Computed values

Compound	Case	Method	Remark	Result
(0001) face of wurtzite-structure ZnO after hydroxylation, carrying 5.6 OH bridges per nm²	C atom (in C10H14InO4; bonded to 3 H and C; one of 4 alike) of the adsorbed product of the step O-H* + In(acac)3 → O-In(acac)2* + Hacac, θ = 0.92 nm⁻²	r2SCAN on r2SCAN+rVV10 geometries	the slab has an unscreened polarization field; the product may have lower forms	net Bader charge of the carbon atom in the ground state 0.01 e; final-state partial charge on C from Bader analysis, including the charge of the core hole -1.08 e; Bader electron gain ΔN of the adsorbate in response to core ionization (overestimates the transferred charge) 0.12; range of initial-state C 1s core-level shifts among like atoms (max − min) 0.13 eV
a-Ga-Zn-O (cation ratio Ga:Zn = 2:1)	O atom (neighbours Ga at 1.81 Å (which has 4 O), Zn at 1.93 Å (4 O), Ga at 1.93 Å (5 O); 3.43 Å from the defect) at an O vacancy (charge +2; the missing O was bonded to 2 Ga and 1 Zn; nearest metals Ga at 1.9 Å, Ga at 2.0 Å, Zn at 2.0 Å, Zn at 3.2 Å and Ga at 3.3 Å)	r2SCAN ΔSCF	not checked against measurements; a learned potential made the glass; includes a lasting rearrangement of the glass; without the cell's charged background, about 0.2 eV higher per unit of positive charge	O 1s binding energy relative to the average for oxygen in the defect-free film -0.46 eV
a-Ga-Zn-O (cation ratio Ga:Zn = 1:5)	O atom (neighbours Zn at 1.88 Å (which has 3 O), Ga at 1.94 Å (4 O), Zn at 2.13 Å (5 O), Zn at 2.15 Å (4 O); 2.12 Å from the defect) at an O vacancy (charge +2; the missing O was bonded to 4 Zn; nearest metals Zn at 1.9 Å, Zn at 2.0 Å, Zn at 2.3 Å, Zn at 2.4 Å and Ga at 2.9 Å)	LAK ΔSCF on r2SCAN geometries	not checked against measurements; a learned potential made the glass; without the cell's charged background, about 0.2 eV higher per unit of positive charge	O 1s binding energy relative to the average for oxygen in the defect-free film 0.58 eV
zincblende ZnS(110) surface with one H<sub>2</sub>S adsorbed per surface Zn atom and 1/3 of the molecules dissociated to SH + H	band of the Mo-Cl stretch of Cl bonded to Mo (mixed with the skeletal bend at Mo bonded to Cl, two O and S; one mode per cell) at the reacting site after the step S-H* + MoO2Cl2 → S-MoO2Cl* + HCl, 1.2 nm² per periodic cell	rev-vdW-DF2	the product may have lower forms	band position (harmonic approximation) 413 cm^-1